Calculated properties

r2SCAN+U run on Ca3Co2Si4O14 (Cm) finished: elastic constant (C46) = 12.6 GPa
r2SCAN+rVV10 run on Rb2Mg2BiAs (P4mm) finished: field gradient Vzz (Mg) = 0.49 ×10²¹ V/m², field gradient's asymmetry (Mg) = 0.85, quadrupole coupling size (Mg) = 2.35 MHz, highest NQR line (Mg) = 0.638 MHz, field gradient Vzz (Bi) = 15.9 ×10²¹ V/m², field gradient's asymmetry (Bi) = 0.00
r2SCAN+U run on MnTiGeO6 (P42nm) finished: magnetisation = 0.40 T
DFT (r2SCAN) run on SrCoGa4 (Pmma) finished: volume = 18 Å³/atom
DFT (r2SCAN) run on Sc5PS5 (C2/m) finished: shear modulus = 61.4 GPa, Young's modulus = 150 GPa, Poisson ratio = 0.22, density = 3.25 g/cm³, hydrostatic bulk modulus = 88.8 GPa, universal anisotropy index = 0.41
DFT (r2SCAN) run on Sr4Ag3Au5 (Pm) finished: electrons per atom (filled shells, Ag 4d) = 9.9, band centre from the Fermi level (filled shells, Ag 4d) = -4.89 eV, electrons per atom (filled shells, Au 5d) = 9.8, band centre from the Fermi level (filled shells, Au 5d) = -4.52 eV
r2SCAN+rVV10 run on Ta2NiTe5 (Cmcm) finished: sunlight absorbed by an opaque piece = 58 %, daylight through a 10 nm film = 35 %, width of hyperbolic range = 0.07 eV, mean interband ε2 from 800 to 2500 nm = 14
DFT (r2SCAN) run on CaLaIr2Al (Imm2) finished: nearest neighbours (Ir–Al) = 2.52 Å, nearest neighbours (La–Ir) = 3.02 Å, nearest neighbours (Ca–Ir) = 3.07 Å